Crystal, Space group, Functional, Result
InGeF5, C2/m, r2SCAN+rVV10, hole density of states mass 4.3 m_e; effective density of valence states at 300 K 2.2e+20 per cm³; distance to the next valence band 2.38 eV
monoclinic ScSbSe3, "P2_1/m, monoclinic", r2SCAN+rVV10, hole density of states mass 0.71 m_e; effective density of valence states at 300 K 1.5e+19 per cm³; distance to the next valence band 0.70 eV
CmCl5, P-1, r2SCAN+rVV10, hole density of states mass 12 m_e; effective density of valence states at 300 K 1.1e+21 per cm³; distance to the next valence band of its spin 0.00 eV
monoclinic Cd2Br3F, "C2/m, monoclinic", r2SCAN+rVV10, hole density of states mass 3.7 m_e; effective density of valence states at 300 K 1.8e+20 per cm³; distance to the next valence band 0.00 eV
orthorhombic aluminium oxyfluoride, "Pmmn, orthorhombic", r2SCAN+rVV10, hole density of states mass 3.5 m_e; effective density of valence states at 300 K 1.6e+20 per cm³; distance to the next valence band 1.12 eV
monoclinic LiCl·2H2O, "P2_1/c, monoclinic", r2SCAN+rVV10, hole density of states mass 7.2 m_e; effective density of valence states at 300 K 4.9e+20 per cm³; distance to the next valence band 0.00 eV
monoclinic Sb2O2(CO3), "Cm, monoclinic", r2SCAN+rVV10, hole density of states mass 2.7 m_e; effective density of valence states at 300 K 1.1e+20 per cm³; distance to the next valence band 0.87 eV
monoclinic tin diiodide, "C2/m, monoclinic", r2SCAN+rVV10, hole density of states mass 1.1 m_e; effective density of valence states at 300 K 2.8e+19 per cm³; distance to the next valence band 0.58 eV